[r2SCAN meta-GGA] Rh4Ir, (110) thin film, ~8 Å thick ({210} of the parent cubic lattice), outermost Rh replaced by Pt: density of states within about 0.2 eV of the Fermi level = 1.345 states/eV per atom
[HSE06 hybrid DFT] V4CuTe8 in F-43m, (001) surface, 16.1 Å film (remark: doubtful: the cells may be in different spin or electronic states, so their differences needn't come from the stated change): density of states within about 0.2 eV of the Fermi level = 0.249 states/eV per atom, spin polarisation near the Fermi level = -37.65 %